Computed values

DFT (r2SCAN) predicts that Al at the Rh/SiO$_{2}$ coincidence phase boundary, (111) plane of Rh against the O-terminated (0001) plane of α-quartz SiO$_{2}$ (substituting for Rh 1.4 Å from the interface plane, towards the SiO2, one solute atom per 0.81 nm², matched at 13:4 surface cells, rotated by 13.9°, SiO2 strained by -1.5% and -1.5%) (remark: not checked against measurements; an idealized interface, with no sites tried inside the SiO2; may depend strongly on the coverage) has a segregation energy from substitutional solution in bulk rhodium (negative when the solute is bound) of -2.52 eV.

RPBE gives Mn at the coincidence interface of Rh(111) with N-terminated TiN(111) (one solute atom per 1.00 nm², matched at 16:13 surface cells, rotated by 13.9°, TiN strained by -0.4% and -0.4%) (remark: not checked against measurements; an idealized interface, with no sites tried inside the TiN) a minimum segregation energy over all sites, relative to a substitutional site in bulk Rh (negative if bound) of -0.50 eV.